Simulation summary

crystal  space group  case  theory  remark  result  measured
Prussian blue analogue C6CrCsMnN6  -  -  r2SCAN meta-GGA  has imaginary modes  largest imaginary phonon frequency -31 1/cm; ω_max 2202 1/cm  -
LiNbO3  C2/c  -  HSE06 hybrid DFT  -  high-frequency dielectric constant ε_∞ 3.77; RI 1.94; optical anisotropy Δn 0.361; reflectivity below the band gap 0.103; electronic contribution to the polarizability 6.89 Å³ per formula unit  LiNbO3 (R3c): electronic permittivity 4.5 (single crystal, at 1060 nm, square of refractive index at 1.06 um), refractive index 2.31 (average), size of the birefringence 0.09 (single crystal, at 589 nm)
O4PRh  #74  conduction-band electrons  HSE06 with spin–orbit coupling  -  Seebeck coefficient (1e+18 cm⁻³ doping, 300 K) -656 uV/K; Seebeck coefficient (1e+19 cm⁻³ doping, 300 K) -459 uV/K; Seebeck coefficient (1e+20 cm⁻³ doping, 300 K) -270 uV/K; Seebeck coefficient (1e+21 cm⁻³ doping, 300 K) -89 uV/K  -
AgGaSSe  #9  -  r2SCAN meta-GGA  -  wavenumber of the most intense infrared band 344 1/cm; highest infrared intensity among the vibrational modes 219 km/mol; sum of infrared (IR) band intensities 925 km/mol; maximum polar-mode LO frequency ω_LO 374 1/cm  -
F4Pt  #43  evaluated at temperature T = 600 K  r2SCAN meta-GGA  -  a-axis phonon thermal conductivity κ_ph 1.9 W/mK; b-axis lattice thermal conductivity 2.5 W/mK; phonon thermal conductivity parallel to c 1.3 W/mK  -
SrSeO4  P21/c  at 300 K  r2SCAN meta-GGA  -  phonon thermal conductivity 1.5 W/mK; κ_L (isotopically pure) 1.5 W/mK; lattice thermal conductivity of a polycrystal with 100 nm grains 1.4 W/mK; lattice heat diffusivity 0.72 mm²/s; isochoric heat capacity per unit volume 2.13 MJ/(m³ K); specific-heat-weighted anharmonic phonon linewidth in percent of frequency 3.5  -
LaYO2  R-3m  -  r2SCAN with spin–orbit coupling  The undoped crystal's own electrons and holes change the coefficient by 10 μV/K or more up to 10²⁰ per cm³ at 300 K, up to 10²¹ at 600 K and up to 10²¹ at 900 K, and the second set's often at heavier doping and lower temperature too. Those values, of which some even have their sign reversed, hang on the overlap, and on giving electrons and holes the same relaxation time. r2SCAN can close a real gap. HSE06 gives these bands no gap  intrinsic σ/τ along the a axis at 300 K 48 ×10¹⁸ per Ω m s; intrinsic σ/τ along the a axis at 600 K 62 ×10¹⁸ per Ω m s; intrinsic σ/τ along the a axis at 900 K 78 ×10¹⁸ per Ω m s; undoped electrical conductivity over relaxation time along the c axis at 300 K 9.7 ×10¹⁸ per Ω m s; undoped electrical conductivity over relaxation time along the c axis at 600 K 11 ×10¹⁸ per Ω m s; undoped electrical conductivity over relaxation time along the c axis at 900 K 13 ×10¹⁸ per Ω m s  -
GaHo3O6  #36  evaluated at temperature T = 300 K  r2SCAN meta-GGA  -  phonon thermal conductivity 6.0 W/mK; κ_L (isotopically pure) 6.0 W/mK; lattice thermal conductivity of a polycrystal with 100 nm grains 3.6 W/mK; lattice heat diffusivity 2.4 mm²/s; isochoric heat capacity per unit volume 2.53 MJ/(m³ K); specific-heat-weighted anharmonic phonon linewidth in percent of frequency 1.8  -